{"compound": "cubic gallium(III) arsenide", "space_group": "F-43m, cubic", "system": "Cr substituting for Ga at an undissociated screw dislocation, Burgers vector 1/2⟨110⟩, line along ⟨110⟩, core structure: glide set, reconstructed with a double period, one defect per 16.0 Å of line", "method": "HSE06 on r2SCAN geometries", "remark": "the same calculation in r2SCAN missed its lab check in Si", "segregation energy to the dislocation with E_F at VBM + 0.17 eV, sign chosen so that positive means attraction [eV]": 0.92, "segregation energy to the dislocation with E_F at VBM + 1.16 eV, sign chosen so that positive means attraction [eV]": 1.15}
{"compound": "hexagonal silicon carbide", "space_group": "P6_3mc, hexagonal", "system": "B interstitial at the C-core 30° basal Shockley partial dislocation, 4H polytype, Burgers vector 1/3⟨1-100⟩, line along ⟨11-20⟩, glide plane (0001), core structure: glide set, with its core atoms paired along the line, one defect per 12.3 Å of line", "method": "r²SCAN", "remark": "this method missed its lab check in Si", "binding energy to the dislocation in charge state +1 (positive = attractive) [eV]": 5.24, "binding energy to the dislocation in charge state 0 (positive = attractive) [eV]": 5.80, "binding energy to the dislocation in charge state -1 (positive = attractive) [eV]": 6.23}
{"compound": "cubic silicon", "space_group": "Fd-3m, cubic", "system": "Cu substituting for Si at the interstitial-type Frank partial, Burgers vector 1/3⟨111⟩, line along ⟨110⟩, fault plane (111), core structure: 5/7 ring, with every atom fourfold, one defect per 15.4 Å of line", "method": "r²SCAN", "remark": "this method missed its lab check", "binding energy to the dislocation in charge state -1 (positive = attractive) [eV]": 2.12}
{"compound": "hexagonal gallium(III) nitride", "space_group": "P6_3mc, hexagonal", "system": "Na interstitial at a threading edge dislocation, Burgers vector 1/3⟨11-20⟩, line along [0001], glide plane (1-100), core structure: 5/7 ring, one defect per 10.4 Å of line", "method": "HSE06 on r2SCAN geometries", "remark": "the same calculation in r2SCAN missed its lab check in Si", "binding energy to the dislocation in charge state +1 (positive = attractive) [eV]": 3.27}